{"formula": "the gas-phase dissociation ZrCp(NMe2)3⁺ → Zr(NMe2)3⁺ + Cp", "xc": "ωB97M-V//ωB97X-D3(BJ)", "remark": "not checked against measurements", "dissociation energy at 0 K [eV]": 2.69}
{"formula": "fragmentation pathway [GeOF2]⁺ → GeOF + [F]⁺ (gas phase)", "xc": "ωB97M-V//ωB97X-D3(BJ)", "remark": "not checked against measurements", "dissociation energy at 0 K [eV]": 10.48}
{"formula": "gas-phase dissociation Ta(NtBu)Cl3⁺ → TaCl3 + NtBu⁺ (rearranged)", "xc": "ωB97M-V//ωB97X-D3(BJ)", "remark": "not checked against measurements; a ground state's spin is unsure; spin-contaminated", "dissociation energy at 0 K [eV]": 2.95}
{"formula": "the gas-phase dissociation SiCl3Br⁺ → SiCl3⁺ + Br", "xc": "ωB97M-V//ωB97X-D3(BJ)", "remark": "not checked against measurements", "dissociation energy at 0 K [eV]": 0.88}
{"formula": "gas-phase dissociation NiCp(allyl)⁻ → NiCp⁻ + allyl", "xc": "ωB97M-V//ωB97X-D3(BJ)", "remark": "not checked against measurements; a ground state's spin is unsure", "dissociation energy at 0 K [eV]": 2.69}
{"formula": "gas-phase dissociation SnMe2Br⁻ → SnMeBr⁻ + CH3", "xc": "ωB97M-V//ωB97X-D3(BJ)", "remark": "not checked against measurements", "dissociation energy at 0 K [eV]": 2.51}
{"formula": "gas-phase dissociation InCl(OtBu)⁺ → InCl + OtBu⁺ (rearranged)", "xc": "ωB97M-V//ωB97X-D3(BJ)", "remark": "not checked against measurements; the ion is at best metastable", "dissociation energy at 0 K [eV]": -0.41}
{"formula": "gas-phase dissociation Al(EtCp)Me⁺ → Al(EtCp) + CH3⁺", "xc": "ωB97M-V//ωB97X-D3(BJ)", "remark": "not checked against measurements", "dissociation energy at 0 K [eV]": 5.93}
{"formula": "the gas-phase dissociation GaH(AsH3)⁺ → GaH⁺ + AsH3", "xc": "ωB97M-V//ωB97X-D3(BJ)", "remark": "not checked against measurements", "dissociation energy at 0 K [eV]": 1.15}
{"formula": "gas-phase cleavage of the parent ion ReH4⁺ into the fragment ion ReH3⁺ and atomic H", "xc": "ωB97M-V//ωB97X-D3(BJ)", "remark": "not checked against measurements", "dissociation energy at 0 K [eV]": 2.34}
{"formula": "dissociation of rearranged BaI2⁺ into BaI and I⁺ in the gas phase", "xc": "ωB97M-V//ωB97X-D3(BJ)", "remark": "not checked against measurements", "dissociation energy at 0 K [eV]": 6.32}
{"formula": "gas-phase dissociation Co(CO)(NO)(NCMe)⁻ → Co(NO)(NCMe)⁻ + CO", "case": "NCMe: acetonitrile", "xc": "ωB97M-V//ωB97X-D3(BJ)", "remark": "not checked against measurements; spin-contaminated; the ion is at best metastable", "dissociation energy at 0 K [eV]": 0.45}
{"formula": "gas-phase dissociation AlH2(vinyl)⁻ → AlH2 + C2H3⁻", "xc": "ωB97M-V//ωB97X-D3(BJ)", "remark": "not checked against measurements", "dissociation energy at 0 K [eV]": 3.47}
{"formula": "gas-phase dissociation Hf(vinyl)4⁺ (rearranged) → Hf(vinyl)3 + C2H3⁺", "xc": "ωB97M-V//ωB97X-D3(BJ)", "remark": "not checked against measurements", "dissociation energy at 0 K [eV]": 6.59}
{"formula": "the gas-phase dissociation SnCl3(NEtMe)⁻ → SnCl2(NEtMe) + Cl⁻", "xc": "ωB97M-V//ωB97X-D3(BJ)", "remark": "not checked against measurements", "dissociation energy at 0 K [eV]": 1.66}
{"formula": "gas-phase dissociation AlBr3(SMe2)⁺ → AlBr2(SMe2)⁺ + Br", "xc": "ωB97M-V//ωB97X-D3(BJ)", "remark": "not checked against measurements", "dissociation energy at 0 K [eV]": 0.98}
{"formula": "gas-phase dissociation GaMeF2⁻ → GaMeF⁻ + F", "xc": "ωB97M-V//ωB97X-D3(BJ)", "remark": "not checked against measurements", "dissociation energy at 0 K [eV]": 4.62}
{"formula": "gas-phase dissociation InMe2F⁺ → InMeF⁺ + CH3", "xc": "ωB97M-V//ωB97X-D3(BJ)", "remark": "not checked against measurements", "dissociation energy at 0 K [eV]": 0.75}
{"formula": "the gas-phase dissociation Al(SH)⁺ → Al⁺ + SH", "xc": "ωB97M-V//ωB97X-D3(BJ)", "remark": "not checked against measurements", "dissociation energy at 0 K [eV]": 1.07}
{"formula": "anion dissociation (NbO(OH)3⁻ → Nb(OH)3⁻ + O, gas phase)", "xc": "ωB97M-V//ωB97X-D3(BJ)", "remark": "not checked against measurements", "dissociation energy at 0 K [eV]": 7.60}
{"formula": "fragmentation pathway [CFI2]⁺ → CFI + [I]⁺ (gas phase)", "xc": "ωB97M-V//ωB97X-D3(BJ)", "remark": "not checked against measurements", "dissociation energy at 0 K [eV]": 4.00}
{"formula": "gas-phase dissociation FeMe2⁻ → FeMe + CH3⁻", "xc": "ωB97M-V//ωB97X-D3(BJ)", "remark": "not checked against measurements", "dissociation energy at 0 K [eV]": 3.44}
{"formula": "gas-phase dissociation BMe(NEtMe)⁻ → B(NEtMe) + CH3⁻", "xc": "ωB97M-V//ωB97X-D3(BJ)", "remark": "not checked against measurements; more diffuse functions might bind the anion more; the ion is at best metastable", "dissociation energy at 0 K [eV]": 2.71}
{"formula": "gas-phase dissociation BH(OEt)⁺ → BH⁺ + OEt", "xc": "ωB97M-V//ωB97X-D3(BJ)", "remark": "not checked against measurements; a structure keeps a stray imaginary mode", "dissociation energy at 0 K [eV]": 8.70}
{"formula": "gas-phase dissociation SnMe2(NH2)2⁻ → SnMe2(NH2)⁻ + NH2", "xc": "ωB97M-V//ωB97X-D3(BJ)", "remark": "not checked against measurements; the ion is at best metastable", "dissociation energy at 0 K [eV]": 1.20}
{"formula": "reaction Cr(CO)6⁺(g) → Cr(CO)5(g) + CO⁺(g)", "xc": "ωB97M-V//ωB97X-D3(BJ)", "remark": "not checked against measurements; far from the other functionals; the double hybrid and the other functionals disagree; may be wrong, to judge by measurements", "dissociation energy at 0 K [eV]": 8.10}
{"formula": "gas-phase dissociation ReO2(OMe)⁺ → ReO2 + OCH3⁺ (rearranged)", "xc": "ωB97M-V//ωB97X-D3(BJ)", "remark": "not checked against measurements", "dissociation energy at 0 K [eV]": 2.83}
{"formula": "reaction Cr(PF3)2⁺(g) → Cr(PF3)(g) + PF3⁺(g)", "xc": "ωB97M-V//ωB97X-D3(BJ)", "remark": "not checked against measurements", "dissociation energy at 0 K [eV]": 6.25}
{"formula": "gas-phase dissociation CH2=CF⁺ → CH2C + F⁺", "case": "parent molecule: 1-fluorovinyl radical", "xc": "ωB97M-V//ωB97X-D3(BJ)", "remark": "not checked against measurements", "dissociation energy at 0 K [eV]": 12.59}
{"formula": "SH neutral loss (Se(SH)2⁻ → Se(SH)⁻, gas phase)", "xc": "ωB97M-V//ωB97X-D3(BJ)", "remark": "not checked against measurements", "dissociation energy at 0 K [eV]": 1.32}
{"formula": "gas-phase dissociation Si(OMe)3(O2CH)⁺ → Si(OMe)2(O2CH)⁺ + OCH3", "xc": "ωB97M-V//ωB97X-D3(BJ)", "remark": "not checked against measurements", "dissociation energy at 0 K [eV]": 1.25}
{"formula": "the gas-phase dissociation C2F5Br⁺ → CF2Br + CF3⁺", "case": "parent molecule: bromopentafluoroethane", "xc": "ωB97M-V//ωB97X-D3(BJ)", "remark": "not checked against measurements", "dissociation energy at 0 K [eV]": 1.68}